Computed values

When RuOF4 + SiH2Cl2 → RuOClF3 + SiH2ClF (gas-phase ligand exchange) is calculated with ωB97X-D3(BJ), the length of the reacting Ru–F bond in the first reactant is 1.83 angstrom, the first-reactant Mayer bond order for the Ru–F bond that undergoes reaction is 0.83, the Ru partial charge in the first reactant (Hirshfeld scheme) is 1.00 e, the R_Si–Cl (reacting bond in reactant 2) is 2.04 angstrom, the Mayer bond order (MBO) of the reactive Si–Cl bond in the second reactant is 1.18 and the Hirshfeld partial charge on the Si atom of the second reactant is 0.35 e.